DFT results

orthorhombic N2RuTiW2 [#44]
functional: r2SCAN meta-GGA
density: 12.76 g/cm³
mean distance to the nearest neighbour: 2.088 Å
lattice constant a: 4.180 Å
lattice constant b: 4.238 Å
lattice constant c: 7.999 Å
mean distance from the W site to its 3 nearest neighbours: 2.106 Å

tetragonal OSZn2 [#115]
functional: B1WC
calculated band gap: 1.64 eV
measured: ZnO0.5S0.5 (alloy): band gap 2.6 eV (films by pulsed laser deposition and ALD)